transition-state theory on optB88-vdW//r²SCAN+rVV10 gives the reaction Si(nBu)(OH)3 → C4H11O3Si* + H* (by O-H scission; Si(nBu)(OH)3 = butyltrihydroxysilane) on amorphous Al$_{2}$O$_{3}$ with 7.2 OH per 100 Å² of surface (at a gas pressure of 10 Pa, in a 1.11 nm² simulation cell) (remark: r2SCAN+rVV10 missed its lab check on sticking probabilities; crowded by its periodic images; one patch of a glass that a learned potential made; the product can fall back, so it assumes a further step that takes 1 s; the slab has a lower form) a common logarithm of the net per-site reaction rate in s⁻¹ at 150 °C, competition from other reactions ignored of -5.1, a common logarithm of the net per-site reaction rate in s⁻¹ at 250 °C, competition from other reactions ignored of -4.0, a common logarithm of the net per-site reaction rate in s⁻¹ at 350 °C, competition from other reactions ignored of -4.0 and a common logarithm of the net per-site reaction rate in s⁻¹ at 450 °C, competition from other reactions ignored of -5.7.

transition-state theory on HSE06-D3(BJ)//r²SCAN+rVV10 predicts that the reaction [C11H19O2]* + MoCl5 → Cl* + [C11H19O2]MoCl4 at a full inhibitor layer of 2,2,6,6-tetramethyl-3,5-heptanedione (enol) (bound by Hthd + NH2* → C11H19O2* + NH3; 1.7 per nm²), less one molecule per cell, on amorphous Si$_{3}$N$_{4}$, surface groups: 4.3 NH$_{2}$/nm² + 4.3 NH/nm² (at a gas pressure of 10 Pa, in a 1.16 nm² simulation cell) (remark: not checked against measurements; a higher saddle may lie on the way; from a constrained structure, not a true saddle; its edge-sharing tetrahedra may be unusually reactive; its electronic state is in doubt; one patch of a glass that a learned potential made; the adsorbed precursor is ionized, so this holds only at about one per cell; the reference layer relaxed to a lower form; the slab has a lower form; with estimated vibrations) has a common logarithm of the net per-site reaction rate in s⁻¹ at 250 °C, competition from other reactions ignored of -29.5, a common logarithm of the net per-site reaction rate in s⁻¹ at 400 °C, competition from other reactions ignored of -23.4 and a common logarithm of the net per-site reaction rate in s⁻¹ at 550 °C, competition from other reactions ignored of -19.5.

transition-state theory on rev-vdW-DF2//r²SCAN+rVV10 gives the reaction [C11H19O2]* + Mo(CO)6 → [C11H19O2]Mo(CO)5* + CO at a full inhibitor layer of 2,2,6,6-tetramethyl-3,5-heptanedione (enol) (bound by Hthd + OH* → C11H19O2* + H2O; 1.4 per nm²), less one molecule per cell, on amorphous SiO$_{2}$ with 4.1 OH per 100 Å² of surface (at a gas pressure of 10 Pa, in a 1.45 nm² simulation cell) (remark: not checked against measurements; from a constrained structure, not a true saddle; one patch of a glass that a learned potential made; other bonds change too; the slab has a lower form; with estimated vibrations) a common logarithm of the net per-site reaction rate in s⁻¹ at 150 °C, competition from other reactions ignored of -25.8, a common logarithm of the net per-site reaction rate in s⁻¹ at 250 °C, competition from other reactions ignored of -21.0 and a common logarithm of the net per-site reaction rate in s⁻¹ at 350 °C, competition from other reactions ignored of -17.7.

transition-state theory on rev-vdW-DF2//r²SCAN+rVV10 gives the reaction [C6H17N2Si]* + HfCpCl3 → Cl* + [C6H17N2Si]Hf(C5H5)Cl2* (HfCpCl3 = trichloro(cyclopentadienyl)hafnium) at a full inhibitor layer of bis(dimethylamino)dimethylsilane (bound by SiMe2(NMe2)2 → SiC6H17N2* + ½ H2; 1.9 per nm²) on pristine Ru(0001) (at a gas pressure of 10 Pa, in a 1.57 nm² simulation cell) (remark: not checked against measurements; from a constrained structure, not a true saddle; the product can fall back, so it assumes a further step that takes 1 s; with estimated vibrations) a common logarithm of the net per-site reaction rate in s⁻¹ at 150 °C, competition from other reactions ignored of -11.9, a common logarithm of the net per-site reaction rate in s⁻¹ at 250 °C, competition from other reactions ignored of -12.4 and a common logarithm of the net per-site reaction rate in s⁻¹ at 350 °C, competition from other reactions ignored of -12.7.